When an O atom (bonded to 1 In, 1 Ga and 1 Zn; 3.68 Å from the defect) at interstitial H (charge +1; as a hydroxyl; nearest metals In at 2.6 Å, In at 2.6 Å, Zn at 3.7 Å, Zn at 3.7 Å and Zn at 3.8 Å) in amorphous InGaZnO4 with a low mass density of 4.75 g cm⁻³ is calculated with LAK on r²SCAN geometries (remark: such values missed their lab check; a learned potential made the glass), the C_Q(¹⁷O) is 5.43 MHz.

We ran r2SCAN meta-GGA on an O atom (bonded to 1 In and 3 Zn; 3.33 Å from the defect) at an O vacancy holding one H (charge +1; as H on metal; the missing O was bonded to 4 Zn; nearest metals Zn at 1.7 Å, Zn at 2.0 Å, Zn at 2.4 Å, Zn at 2.6 Å and Zn at 3.4 Å) in amorphous In-Zn-O with In:Zn = 1:3 (remark: such values missed their lab check; a learned potential made the glass; includes a lasting rearrangement of the glass) and found that its C_Q(¹⁷O) is 2.65 MHz and its electric field gradient asymmetry parameter is 0.29.

We ran LAK on r²SCAN geometries on an O atom (bonded to 1 In and 3 Zn; 2.94 Å from the defect) at an O vacancy holding one H (charge -1; as H on metal; the missing O was bonded to 1 Ga and 3 Zn; nearest metals Zn at 1.4 Å, Zn at 1.4 Å, Zn at 1.6 Å, Zn at 3.4 Å and Zn at 3.4 Å) in amorphous In-Ga-Zn oxide (In:Ga:Zn = 1:3:6) (remark: such values missed their lab check; a learned potential made the glass; metals trap two of the electrons, and in HSE06 such forms are almost never as stable as charge +1) and found that its C_Q(¹⁷O) is -1.68 MHz.

When an O atom (neighbours Zn at 1.91 Å (which has 4 O), Zn at 2.00 Å (4 O), In at 2.11 Å (6 O); 2.09 Å from the defect) at an O vacancy holding one H (charge +1; as H on metal; the missing O was bonded to 1 In and 3 Zn; nearest metals Zn at 1.7 Å, In at 2.2 Å, Zn at 2.4 Å, Zn at 2.5 Å and In at 3.3 Å) in amorphous In-Zn-O with In:Zn = 1:1 is calculated with LAK on r²SCAN geometries (remark: such values missed their lab check; a learned potential made the glass), the C_Q(¹⁷O) is 3.52 MHz and the electric field gradient asymmetry parameter is 0.79.

When an O atom (bonded to 1 In, 1 Ga and 1 Zn at 1.86 to 2.29 Å) in amorphous phase of In-Ga-Zn-O with 2:1:1 cation stoichiometry (defect-free, melt-quenched sample 7) is calculated with r²SCAN with semicore states (remark: such values missed their lab check; a learned potential made the glass), the C_Q(¹⁷O) is 4.87 MHz.

We ran r2SCAN meta-GGA on an O atom (bonded to 2 In and 2 Zn; 3.28 Å from the defect) at an O vacancy (charge 0; the missing O was bonded to 3 In and 1 Ga; nearest metals In at 1.7 Å, Ga at 1.7 Å, In at 2.6 Å, In at 2.8 Å and In at 3.5 Å) in amorphous phase of In-Ga-Zn-O with 3:1:1 cation stoichiometry (remark: such values missed their lab check; a learned potential made the glass) and found that its C_Q(¹⁷O) is 2.49 MHz and its electric field gradient asymmetry parameter is 0.35.

We ran r2SCAN meta-GGA on an O atom (bonded to 3 In; to 4 In without the defect; 3.56 Å from the defect) at an O vacancy (charge 0; the missing O was bonded to 4 In; nearest metals In at 2.2 Å, In at 2.2 Å, In at 2.4 Å, In at 2.4 Å and In at 3.1 Å) in amorphous In-Ga-Zn oxide (In:Ga:Zn = 4:2:3) (remark: such values missed their lab check; a learned potential made the glass; the sign means little, as η is near 1) and found that its C_Q(¹⁷O) is -4.70 MHz and its electric field gradient asymmetry parameter is 0.93.

We ran LAK on r²SCAN geometries on an O atom (bonded to 2 In and 2 Zn; to 1 In and 2 Zn without the defect; 3.00 Å from the defect) at interstitial H (charge -1; as H on metal; nearest metals Ga at 1.6 Å, Zn at 2.1 Å, In at 3.1 Å, Zn at 3.2 Å and In at 3.3 Å) in amorphous phase of In-Ga-Zn-O with 3:1:2 cation stoichiometry (remark: such values missed their lab check; a learned potential made the glass; usually not the lowest form at this charge; includes a lasting rearrangement of the glass) and found that its C_Q(¹⁷O) is 1.42 MHz.

We ran HSE06 on r²SCAN geometries on an O atom (bonded to 2 Ga and 1 Zn; 2.77 Å from the defect) at an O vacancy (charge +2; the missing O was bonded to 1 Ga and 3 Zn; nearest metals Zn at 2.2 Å, Zn at 2.4 Å, Ga at 2.4 Å, Zn at 2.6 Å and Ga at 3.1 Å) in amorphous phase of In-Ga-Zn-O with 1:1:4 cation stoichiometry (remark: such values missed their lab check; a learned potential made the glass) and found that its C_Q(¹⁷O) is 5.18 MHz.

We ran HSE06 on r²SCAN geometries on an O atom (bonded to 3 In and 1 Ga; 3.79 Å from the defect) at interstitial H (charge -1; as a hydroxyl; nearest metals Ga at 2.3 Å, In at 2.4 Å, Zn at 2.7 Å, In at 2.7 Å and Zn at 2.8 Å) in amorphous phase of In-Ga-Zn-O with 2:1:2 cation stoichiometry (remark: such values missed their lab check; a learned potential made the glass; it may ionize in a larger cell; metals trap two of the electrons, and in HSE06 such forms are almost never as stable as charge +1) and found that its C_Q(¹⁷O) is 2.52 MHz.

When an O atom (bonded to 3 Ga; 2.91 Å from the defect) at an O vacancy holding one H (charge +1; as H on metal; the missing O was bonded to 3 Ga; nearest metals Ga at 1.9 Å, Ga at 2.2 Å, Ga at 2.3 Å, Ga at 3.3 Å and Ga at 3.7 Å) in Ga2O3 with an amorphous structure is calculated with HSE06 on r²SCAN geometries (remark: such values missed their lab check; a learned potential made the glass), the C_Q(¹⁷O) is 6.41 MHz.

When an O atom (bonded to 1 In and 2 Ga; 2.14 Å from the defect) at an O vacancy holding two H (charge +2; as one H on metal and a hydroxyl; the missing O was bonded to 2 Ga and 1 Zn; nearest metals Ga at 1.9 Å, Ga at 2.0 Å, Zn at 2.9 Å, Ga at 3.3 Å and Ga at 3.3 Å) in amorphous phase of In-Ga-Zn-O with 1:3:2 cation stoichiometry is calculated with HSE06 on r²SCAN geometries (remark: such values missed their lab check; a learned potential made the glass), the C_Q(¹⁷O) is 4.93 MHz.